First-principles data

compound; space group; method; volume per atom [Å3/atom]
InSb2Se4; R-3m; r²SCAN+rVV10; 26.3
HfGe; Cmcm; r²SCAN; 18.1